Within PBEsol + dilute-defect thermodynamics, Al on Cu's site in CuAl2 (space group I4/mcm) (remark: not checked against measurements) is found to have a low-T effective defect formation energy, E_f^eff, for the on-stoichiometry crystal of 0.67 eV.

Within RPBE + dilute-defect thermodynamics, the point defect Vac_Si in Mo₅Si₃ (space group I4/mcm, no. 140) (Si-8h site) (remark: not checked against measurements) is found to have a low-T effective defect formation energy, E_f^eff, for the on-stoichiometry crystal of 2.00 eV.

The point defect Al_Au in AuAl (space group P2₁/m, no. 11) (Au(2e) site, first neighbor Al at 2.59 Å, monoclinic β = 92°) was studied in r2SCAN + dilute-defect thermodynamics (remark: not checked against measurements), where its low-T effective defect formation energy, E_f^eff, for the on-stoichiometry crystal equals 0.89 eV.

The point defect Vac_Al in Al₃Zr (space group I4/mmm, no. 139) (Al(4d) site in the D0_23 phase) was studied in RPBE + dilute-defect thermodynamics (remark: not checked against measurements), where its low-T effective defect formation energy, E_f^eff, for the on-stoichiometry crystal equals 1.88 eV.

The point defect Ni_Si in Ni₃Si (space group Pm-3m, no. 221) was studied in PBEsol + dilute-defect thermodynamics (remark: not checked against measurements; it's magnetic in only some functionals), where its low-T effective defect formation energy, E_f^eff, for the on-stoichiometry crystal equals 1.21 eV.

Within RPBE + dilute-defect thermodynamics, Al on Cu's site in CuAl (space group C2/m) (the 4i Cu site whose nearest neighbor is Al at 2.38 Å, cell with β = 125°) (remark: not checked against measurements) is found to have a low-T effective defect formation energy, E_f^eff, for the on-stoichiometry crystal of 0.60 eV.

The point defect Vac_Al in Al₂Lu (space group Fd-3m, no. 227) was studied in PBEsol + dilute-defect thermodynamics (remark: not checked against measurements), where its low-T effective defect formation energy, E_f^eff, for the on-stoichiometry crystal equals 1.62 eV.

Within PBEsol + dilute-defect thermodynamics, the point defect Al_Re in Re₂Al (space group I4/mmm, no. 139) (remark: not checked against measurements) is found to have a low-T effective defect formation energy, E_f^eff, for the on-stoichiometry crystal of 1.39 eV.

The point defect W_Si in W₅Si₃ (space group I4/mcm, no. 140) (4a sublattice of Si) was studied in r2SCAN + dilute-defect thermodynamics (remark: not checked against measurements), where its low-T effective defect formation energy, E_f^eff, for the on-stoichiometry crystal equals 1.59 eV.

Within PBEsol + dilute-defect thermodynamics, the point defect Vac_Al in NiAl (space group Pm-3m, no. 221) (remark: not checked against measurements) is found to have a low-T effective defect formation energy, E_f^eff, for the on-stoichiometry crystal of 1.86 eV.

Within r2SCAN + dilute-defect thermodynamics, interstitial Si in Rh2Si (space group Pnma) (remark: not checked against measurements; a host atom left its site as it relaxed; may depend on the cell's size) is found to have a low-T effective defect formation energy, E_f^eff, for the on-stoichiometry crystal of 4.14 eV.

Interstitial Mo in Mo3Si (space group Pm-3n) (having pushed one Si off its site) was studied in RPBE + dilute-defect thermodynamics (remark: not checked against measurements), where its low-T effective defect formation energy, E_f^eff, for the on-stoichiometry crystal equals 7.28 eV.